First-principles data

LAK run on Al2 C4 Mo3 Ti3 (#156) finished: calculated bandgap energy = 0.0 eV
GGA-PBEsol run on Ag3 Ir1 (#65), at a pressure of 4 GPa finished: calculated bandgap energy = 0.0 eV
SCAN run on Ir2 Lu1 Si2 (#139), lattice parameters set to LaIr₂Si₂ values finished: calculated bandgap energy = 0.0 eV
HSE06@PBE run on CuAu-type In₀.₅Ga₀.₅P, -1% (001) biaxial strain finished: calculated bandgap energy = 1.5 eV; vs measured: unstrained In0.5Ga0.5P (alloy, F-43m): band gap 1.98 eV
LDA run on ordered W₀.₅Mo₀.₅O₃ (#11), +1% (001) biaxial strain finished: calculated bandgap energy = 0.0 eV
GGA-PBE run on Cr1 Cs1 P2 Se7 (#5) finished: calculated bandgap energy = 0.8 eV
GGA-PBE run on ordered In₀.₄Al₀.₆P (#44), -1% (100) biaxial strain finished: calculated bandgap energy = 1.3 eV
HSE06 run on chalcopyrite CuInSe₂ (#122) finished: calculated bandgap energy = 0.7 eV; vs measured: band gap 1.0 eV (chalcopyrite, direct)
LDA run on C1 Pb1 Si1 Sn1 (#160), +2.25% shear deformation between [1-100] and [0001] finished: calculated bandgap energy = 0.0 eV
GW (G₀W₀@PBE) run on cubic HfO₂ (#225) finished: calculated bandgap energy = 5.2 eV; vs measured: HfO2 (phase not stated): band gap 5.8 eV (approximate value)
GGA-PBE run on RhCoCuNi (Cm) finished: calculated bandgap energy = 0.0 eV
RPBE run on Co1 Ni2 Si6 (#71), (001)-plane biaxial strain: +1.5%, cell clamped out of plane finished: calculated bandgap energy = 0.0 eV